Formula & Space group & System & Functional & Remark & Result \\
\hline
individual Se atom on a defect-free, free-standing trigonal prismatic (1H) MoS$_{2}$ monolayer & - & at the top of the permeation barrier & r2SCAN+rVV10 & bonds of the sheet break open; the guest pulls one of the sheet's atoms from its place; within the noise & harmonic wavenumber of the guest with the sheet held still, 3rd highest mode, negative if imaginary -39 cm-1 \\
β-Si3N4(0001) with 6.0 F and 6.0 NH per nm² & - & band of the N-H stretch of weakly hydrogen-bonded NH bonded to two Si (9 modes per cell), cell area 1.5 nm² & PBEsol & not checked against measurements; rough, from few k-points & I$_{IR}$ per cell (in-plane, x + y) 240 km/mol \\
a single Ag adatom at an A step (with a square microfacet) of Os(0001) & - & - & transition-state theory on PBEsol with r2SCAN+rVV10's prefactor & the same calculation in r2SCAN+rVV10 missed its lab check on barriers; only a scale, as the barrier is under 3 kT & intralayer hop rate per path on the terrace, 250 °C 1.1e+11 s⁻¹; intralayer hop rate per path on the terrace, 400 °C 1.9e+11 s⁻¹ \\
amorphous ternary oxide containing indium and gallium in a mole ratio of 2 to 1 & - & O atom (bonded to 2 In and 1 Ga; 2.66 Å from the defect) at an O vacancy holding two H (charge 0; as two H on metals; the missing O was bonded to 4 In; nearest metals In at 2.2 Å, In at 2.2 Å, In at 2.3 Å, In at 2.4 Å and Ga at 3.7 Å) & r2SCAN & such values missed their lab check; a learned potential made the glass & ¹⁷O quadrupole coupling C_Q (eQV_zz/h) 4.92 MHz; asymmetry parameter of the nuclear quadrupole interaction 0.61 \\
reaction C2H4* → 2 CH2* on Al/Cu-terminated θ-CuAl2(101) & - & - & RPBE//rev-vdW-DF2 & not checked against measurements & Δ$_{r}$E for separately adsorbed species 0.41 eV \\
Al(C$_{2}$H$_{5}$)$_{3}$Cl* → Al(C$_{2}$H$_{5}$)$_{3}$* + Cl* on Al/Cu-terminated η2-CuAl(001) (axes b < c < a) & - & - & rev-vdW-DF2 & this method missed its lab check; only an estimate, as no saddle converged & activation energy (E$_{a}$) relative to the adsorbed reactant state 0.78 eV \\
α-quartz SiO2(0001) with 9.7 F per nm² & - & etch step (*O)SiF3 + H2O(g) → *OH + SiF3(OH)(g) (H2O breaking the last Si-O back bond; once the site has reacted with 1 HF), 1.44 nm² cell & r2SCAN+rVV10 & - & change Δp in the outward component of the cell's electric dipole moment from the starting surface to the activated complex -0.14 e Å; change in outward dipole moment per cell after the reaction step and removal of any gaseous product, relative to the surface before the step 0.01 e Å \\
elementary step CoCl$_{2}$* + SiI$_{3}$* → CoCl* + SiClI$_{3}$* on Co/Si-terminated CoSi$_{2}$(110) & - & - & RPBE//rev-vdW-DF2 & close to its periodic image, so may depend on the cell's size; only an estimate, as no saddle converged & activation energy relative to the separately adsorbed reactants 1.19 eV \\
hydroxyl-covered wurtzite-type ZnO(0001) bearing 5.6 bridge-bonded OH groups per square nanometer & - & surface Zn atom (bonded to 4 O; 1.2 Å below the adsorbate-free surface's top heavy atom; one of 4 alike) beside reacted SiH2Cl2 (split into ClH2Si (on O) and Cl (on Zn)), surface coverage 0.92 nm⁻² & r2SCAN on r2SCAN+rVV10 geometries & the slab has an unscreened polarization field; other products may be lower & Zn Bader charge (ground state) 1.30 e; Bader charge of Zn with the core hole (hole charge included) 1.89 e; spread of the Zn 2p3/2 initial-state shifts across like atoms (highest minus lowest) 0.24 eV \\
a-HfO$_{2}$ carrying 6.7 OH nm⁻², 3.3 nm⁻² of which were then replaced by F & - & recoil ejection of HfF2 from the surface, HfF$_{2}$ with its shared ligands kicked outward normal to the surface, its Hf bonded to 4 surface O atoms and its F atoms making 1 bonds to surface Hf, Hf 1.91 Å under the uppermost atom, 1.19 nm², 0 K & PBEsol on r2SCAN geometries & not checked against measurements; a learned potential made the glass & ΔE for removal of neutral HfF$_{2}$ to infinity (all atoms frozen) 16.49 eV \\
scission of the Si-N bond of SiF$_{3}$-NHSi(NH$_{2}$)$_{3}$ (a Si3N4 model cluster) by OH⁻ in aqueous solution & - & 3 additional explicit H₂O, etchant at 1 mol L⁻¹, associative reaction path & B3LYP-D4/C-PCM & this method missed its lab check; ωB97M-V's Si-N barriers are far below those from measured etch rates & increase in Gibbs energy at 25 °C across the pair of points setting the barrier in ωB97M-V 61.3 kJ/mol \\
bare Pt(111) & - & ordered monolayer of the carboxylic acid C7H5F9O2 (R-COOH → RCOO* + ½ H2, R = 1H,1H,2H,2H-perfluorohexyl), 3 molecules per nm², 1 per cell & rev-vdW-DF2 & this kind of calculation missed its lab check; such tilts were far too large & tail-group tilt (from surface normal) 52 ° \\
Co-for-B substitution in a suspended h-BN monolayer & - & - & HSE06 & may be a broken-symmetry spin state; such sites, shapes and spins missed their lab check & total spin magnetisation (q = +1) 1 μ_B \\
α-alumina & - & Ge$_{Al}$–Hf$_{Al}$, charge -1, spin 1/2, about C3 symmetry, nucleus: O with 3 Al at 1.81 to 1.91 Å and 1 Ge at 2.01 Å, 2.01 Å from the atom with the most spin, mean of 3 alike & HSE06 & - & ¹⁷O Fermi contact term -44.9 MHz; anisotropic ¹⁷O hyperfine coupling constant b (A∥ = a + 2b) -10.2 MHz; ¹⁷O C$_{Q}$ -1.97 MHz; nuclear quadrupole coupling asymmetry η 0.85; net unpaired spin inside the atomic Voronoi polyhedron 0.064 electrons; N$_{s}$↑ − N$_{s}$↓ in the atom's PAW sphere 0.005 electrons \\
amorphous ternary oxide containing gallium and zinc in a mole ratio of 5 to 1 & - & O atom (bonded to 3 Ga; 3.84 Å from the defect) at an O vacancy (charge 0; the missing O was bonded to 1 Ga and 2 Zn; nearest metals Ga at 1.5 Å, Zn at 1.6 Å, Zn at 2.5 Å, Ga at 3.2 Å and Ga at 3.5 Å) & HSE06 on r2SCAN geometries & such values missed their lab check; a learned potential made the glass & ¹⁷O quadrupole coupling C_Q (eQV_zz/h) 4.25 MHz \\
AlH(CH3)2 adsorbed on Al-terminated Al3Ti(110) precovered with 10.0 Cl per nm² & - & 1.4 nm² cell & rev-vdW-DF2 & this method missed its lab check on clean surfaces; the surface itself rearranges; an adsorbed state may be short-lived; the layer has a lower arrangement that the search missed; may include a further rebuilding of the surface; it binds differently on the clean surface & coverage-induced change in adsorption energy from the clean surface (positive if weaker) 0.11 eV \\
p(2×2) asymmetric-dimer phase of bare Ge(100) & - & band of the rock of CH3 bonded to N (mixed with the antisymmetric N-C stretch of CH3 bonded to N; the 3rd highest in wavenumber of 3 such; 7 modes per cell) at the reacting site after the step Hf(NMe2)4 → Hf(NMe2)3* + NMe2*, cell area 1.3 nm² & PBEsol & not checked against measurements; another conformer than in r2SCAN+rVV10; the product may have lower forms & out-of-plane IR intensity per cell 0.6 km/mol \\
dissociation of adsorbed BH$_{2}$OC(CF$_{3}$)(CHC(CF$_{3}$)(O)) into adsorbed BHOC(CF$_{3}$)(CHC(CF$_{3}$)(O)) and an adsorbed H atom on the (211) surface of Rh & - & - & optB88-vdW//rev-vdW-DF2 & the same calculation in rev-vdW-DF2 missed its lab check; a lower, chelated state may have been missed & activation energy (E$_{a}$) relative to the adsorbed reactant state 0.23 eV \\
half-cell reaction [VOF$_{3}$(H$_{2}$O)]⁻(aq) + H$_{2}$O + H⁺(aq) + e⁻ ⇌ [VF$_{3}$(OH)(H$_{2}$O)$_{2}$]⁻(aq) in water & - & - & ωB97M-V/C-PCM//B3LYP-D4 with no outer waters & the same calculation in ωB97M-V/SMD missed its lab check & standard electrode potential relative to the standard hydrogen electrode (SHE) 0.21 V \\
an extra W atom in hydrogenated amorphous silicon nitride (SiN:H) with 20% H & - & charge +2, mean over cells' lowest sites & r2SCAN & the glass is a bond-switching model & W Bader charge 1.55 e; total magnetic moment 0.5 μ_B \\
4H-silicon carbide & P6$_{3}$mc, no. 186 & N$_{C}$–O$_{C}$, hk configuration on the C sublattice, M = 0 μB (q = +1) and 1 μB (q = 0), metastable geometry in the +1 charge state & HSE06 & one charge is never the lowest (negative U) & E(1+/0) - E$_{VBM}$ 2.92 eV; E$_{CBM}$ - E(1+/0) 0.22 eV \\
(001)-oriented ferroelectric KNbO$_{3}$ film (P4mm) sandwiched between short-circuited nickel-terminated NiAl(001) electrodes & - & NbO$_{2}$-terminated bottom, KO-terminated top, 16 cation monolayers, CsCl-prototype NiAl electrodes strained to match the film, abrupt single-domain supercell, polarization pointing toward the top electrode & RPBE on r2SCAN+rVV10 geometries & not checked against measurements; sensitive to the k-mesh; carriers spilled into the film in r2SCAN+rVV10, so barriers and fields reflect a pinned band edge, not the interface & through-thickness electric field in the film (positive along P, negative against it) -0.4 MV/cm \\
vanadium diphosphide (VP$_{2}$) & C2/m, no. 12 & a > c > b & r2SCAN + Boltzmann transport with electron-phonon scattering & this method missed its lab check on Hall coefficients for a constant mean free path & orientation-averaged normal Hall coefficient at 295 K (low field, negative for n-type conduction) -81.3 ×10⁻¹⁰ m³/C; μ$_{Hall}$ (295 K, e-ph scattering only, from direction-averaged quantities) 130 cm²/(V s) \\
amorphous In-Ga oxide (In:Ga = 1:2) & - & Ga atom (bonded to 4 O; 3.02 Å from the defect) at interstitial H (charge +1; as a hydroxyl; nearest metals Ga at 2.3 Å, Ga at 2.4 Å, In at 2.8 Å, Ga at 3.0 Å and Ga at 3.0 Å) & r2SCAN & not checked against measurements; a learned potential made the glass; without the cell's charged background, about 0.2 eV higher per unit of positive charge; with the core hole its sign may differ & ΔE$_{B}$(Ga 1s, initial state) with respect to the pristine-film Ga average 0.12 eV; initial-state Ga 1s core-level shift (CLS) from the same atom's binding energy in the pristine structure 0.11 eV \\